First-principles data

Formula; Space group; System; Method; Result
CrAgAl2; #99; -; r²SCAN; "maximum local moment m_max 3.03 Bohr magnetons; spontaneous magnetization 0.00 T; unsigned degree of spin polarisation at EF 2 %"
Cs3GeTeS3; C2/m; -; r²SCAN; V/N 42 Å^3/atom
Pt2Al3Si; #224; -; GGA-PBEsol; E_form -0.8 eV per atom
CaPdZn; #62; -; r²SCAN; E_form -0.6 eV per atom
Zn2Au2O3; P2/c; -; r²SCAN; "mass density 10.19 g/cm3; energy above the convex hull of competing phases 65 meV atom⁻¹; cohesive energy (E_coh) 3.53 eV per atom; density of states at the Fermi level 0.09 per eV per atom"
NiTi2N3; #12; double counting: fixed, bands: pbesol, kelvin: 600; PBEsol+DMFT at 600 K with a fixed double counting, paramagnetic; "band gap of the paramagnetic state from DMFT 0.0 eV; effective mass enhancement from dynamical mean-field theory 4.94; DMFT Sommerfeld coefficient per mole of formula units 61.7 mJ/(mol K²); DMFT long-time local moment along one axis in the paramagnetic state, maximum over sites 0.79 Bohr magnetons; largest instantaneous local magnetic moment along one axis from DMFT 1.35 Bohr magnetons"
Mg2Cr2S5; Pmc21; -; r2SCAN+rVV10; "mass density 3.16 g/cm3; energy above the convex hull of competing phases 21 meV atom⁻¹; cohesive energy (E_coh) 4.28 eV per atom"
Ni3Fe8TeO18; P3; -; r2SCAN+U; "modulus of rigidity (G) 86 GPa; Young's modulus 226 GPa"